Relaxed structures from a DFT study of Ti on La's site in La2O3 (P-3m1)

They can include metastable forms, forms that only their symmetry keeps from distorting, and reference structures, such as a clean host or a free molecule. Many lattices were held, and may come from another functional. Learned potentials proposed many of the starting structures, and made any amorphous part.

A supercell with the defect (47 La, 72 O and 1 Ti atoms, charge -1), relaxed in r2SCAN:
120
Lattice="0 13.6321 0 11.8057 -6.816 0 0 -6.816 -12.254" pbc="T T T"
O 5.938 -10.204 -12.233
O 9.813 -10.204 -12.17
O 7.893 -6.84 -12.237
O 11.783 -6.769 -12.221
O 9.812 -3.424 -12.24
O 7.829 -0.035 -12.229
O 1.983 -3.09 -12.109
O 11.534 -0.211 -12.12
La 11.798 -11.349 -10.812
La 5.957 -7.983 -10.757
La 7.84 -4.554 -10.757
La 3.853 -4.486 -10.836
La 3.932 2.31 -10.764
La 1.863 5.696 -10.817
La 9.852 -7.949 -10.719
La 11.78 -4.55 -10.73
La 9.816 -1.15 -10.716
La 1.968 -1.117 -10.724
La 5.904 -1.117 -10.729
La 7.888 2.277 -10.731
O 5.824 -5.698 -10.191
O 3.91 4.62 -10.181
O 1.938 -5.682 -10.133
O 9.81 -5.676 -10.053
O 3.963 -2.263 -10.055
O 1.974 1.2 -10.08
O 5.899 1.16 -10.077
O 9.832 1.153 -10.058
O 7.878 -9.077 -10.042
O 11.788 -9.087 -10.047
O 7.814 -2.306 -10.048
O 11.792 -2.305 -10.026
O 3.905 -4.546 -8.353
O 5.902 -7.956 -8.338
O 7.828 -4.574 -8.318
O 11.785 -4.558 -8.272
O 0.004 -4.541 -8.331
O 1.983 -1.124 -8.269
O 5.892 -1.105 -8.255
O 3.949 2.318 -8.335
O 7.877 2.285 -8.27
O 1.942 5.671 -8.312
O 9.854 -7.939 -8.232
O 9.822 -1.146 -8.245
La 5.859 -5.68 -7.684
La 3.921 4.566 -7.676
La 1.949 7.948 -7.676
La 9.812 -5.657 -7.612
La 0.026 -2.285 -7.633
La 3.939 -2.296 -7.641
La 7.841 -2.291 -7.615
La 11.79 -2.289 -7.613
La 9.854 1.138 -7.639
La 1.972 1.165 -7.634
La 5.902 1.168 -7.634
La 7.866 4.562 -7.612
O 5.877 -3.451 -6.177
O 1.974 -3.434 -6.157
O 9.78 -3.437 -6.151
O 3.944 6.801 -6.16
O 7.83 -6.827 -6.141
O 7.864 0.011 -6.098
O 3.914 0.075 -6.081
O 2.019 3.341 -6.119
O 5.897 3.431 -6.149
O 9.879 3.395 -6.106
O 0.017 6.841 -6.146
O 0.115 0.025 -6.05
La 9.86 -7.979 -4.629
La 3.944 -4.564 -4.632
La 7.874 -4.568 -4.615
La 2.003 -1.1 -4.61
La 5.889 -1.097 -4.583
La 9.838 -1.148 -4.623
La 3.942 2.251 -4.606
La 7.914 2.267 -4.629
La 1.979 5.684 -4.632
La 5.901 5.667 -4.624
La 0.02 9.093 -4.617
La 0.03 2.232 -4.508
O 9.834 -5.726 -3.996
O 3.955 -2.331 -3.983
O 7.87 -2.289 -3.981
O 9.865 1.119 -3.96
O 5.968 1.179 -3.958
O 0.025 4.547 -4.021
O 7.868 4.537 -3.983
O 5.902 7.939 -3.953
O 1.979 7.955 -3.962
O 0.044 11.371 -3.956
O 3.931 4.528 -3.949
O 2.006 1.133 -3.752
O 7.887 -4.58 -2.164
O 11.631 -4.457 -2.165
O 9.87 -1.148 -2.182
O 7.898 2.265 -2.172
O 9.819 5.64 -2.22
O 1.971 5.715 -2.209
O 5.895 5.676 -2.181
O 0.002 9.096 -2.173
O 3.945 9.089 -2.161
O 5.997 -1.175 -2.15
O 1.956 -1.058 -2.119
O 3.872 2.263 -2.103
Ti 2.7 0.725 -1.895
La 3.976 -2.256 -1.556
La 9.878 -5.731 -1.506
La 7.931 -2.311 -1.514
La 5.925 1.114 -1.544
La 9.861 1.124 -1.507
La 0.048 4.516 -1.515
La 7.854 4.532 -1.517
La 3.905 4.559 -1.502
La 11.793 4.569 -1.502
La 5.911 7.934 -1.507
La 1.971 7.973 -1.51
O 3.759 0.108 -0.326
O 5.885 3.427 -0.035
O 3.94 6.838 -0.01
O 1.93 10.262 -0.024
